Simulation summary

At the GGA-PBEsol level, Ag2GeS3 (Cc) (+3% biaxial strain in the (001) plane) shows a strain energy per atom of 11.12 meV/atom and a mean in-plane stress (negative in compression) of 2.824 GPa.

According to HSE, HgPb2SnS4 (Cmmm) has a near-Fermi-level density of states (DOS, window half-width ≈ 0.2 eV) of 0.043 states/eV per atom.